G₀W₀@HSE06 predicts that Ga2MgGeN4 (space group Pmn2_1, no. 31) has a G0W0 offset of the lowest direct gap above the band gap (HSE06 starting point) of 0.00 eV.